Simulation summary

[HISS] hexagonal MoTe8TiW2 (P-6m2), uniaxially strained by -1.5% along [11-20] (remark: doubtful): computed band gap = 0.2 eV